Calculated properties

At the GW (G0W0@PBEsol) level, Ag3AlGa2O6 (space group C2/m) (+2% uniaxial strain along [001], other dimensions held) shows a computed bandgap energy of 1.90 eV.
At the HSEsol level, sodium tetraselenophosphate (space group Pmn21) (in the unit cell of Ag3PSe4) shows a computed smallest direct gap of 2.387 eV.
At the mBEEF level, GaAl2P2Sb (space group Imm2) shows an atomic volume of 23.1 Å³ per atom.
According to r2SCAN+SOC, BiFrBr6 (space group R-3) has an enthalpy of formation of -0.91 eV/atom.
At the rVV10 level, Hf3Se2 (space group I4/mmm) shows a lowest optical phonon frequency at Γ (imaginary shown as negative) of 70.04 cm⁻¹.
At the r2SCAN meta-GGA level, Mg3Au2In (space group P4/mmm) shows a product of resistivity and electron mean free path along the c direction of 10.77 10⁻¹⁶ Ω m².
According to r2SCAN meta-GGA, Mn2ZrO6 (space group P-31m) (at a pressure of 2.5 GPa) (remark: not the ground state; without LO-TO splitting) has a highest phonon wavenumber at q = 0 (without LO–TO splitting) of 778 cm⁻¹.
At the r2SCAN meta-GGA level, IrTi5 (space group P4/mmm) shows a crystal density of 7.299 g/cc, an avg. NN distance rNN of 2.752 angstrom, a lattice constant a of 3.039 angstrom, a lattice constant c of 10.63 angstrom and a mean bond length between the Ir site and its 8 nearest neighbours of 2.675 angstrom.
According to r2SCAN meta-GGA, In2Ga5P7 (space group R3m) has a crystal density of 4.329 g/cc, an avg. NN distance rNN of 2.390 angstrom, a lattice constant a of 3.943 angstrom, a lattice constant c of 67.94 angstrom and a mean bond length between the P site and its 4 nearest neighbours of 2.420 angstrom.
At the optPBE-vdW level, WTiS2Te2 (space group P-6m2) shows a maximum spin magnetic moment on a single atom of 0.108 μ_B.
According to DFT (PBEsol), AlTiIrNb (space group F-43m) (in the unit cell of NbIrCuAl) has a lowest optical phonon frequency at Γ (imaginary shown as negative) of 172.2 cm⁻¹.
At the r2SCAN meta-GGA level, AgNa4I5 (space group Immm) shows an enthalpy of formation of -1.35 eV/atom.